| compound | symmetry | theory | result | observed |
|---|---|---|---|---|
| CoO | No. 131 | r2SCAN+U | formation energy per atom -1.03 eV/atom | CoO (Fm-3m): formation enthalpy -56.9 kcal/mol (298 K) |
| FeZrH<sub>6</sub> | No. 216 | DFT-r2SCAN | mean atomic volume 7.5 Å^3/atom | - |